DFT results

## ordered Hf0.5Zr0.5O2 (#4), Ti_Zr, atomically ordered alloy
DD-RSH-CAM results
remark: less sure for a partly filled d or f shell; this method missed its lab check
(0/−) level relative to the valence band maximum: 4.11 eV
(0/−) level's depth below the conduction band minimum: 2.63 eV
(−/2−) level relative to the valence band maximum: 5.78 eV
(−/2−) level's depth below the conduction band minimum: 0.96 eV